Computed values

formula; space group; functional; remark; E_mix (ref. V3Rh2 and V3Ir2, both I4/mmm) [meV/atom]
V3IrRh; #65; MS-PBEl; doubtful: it includes the strain energy of another functional's geometry; -6.324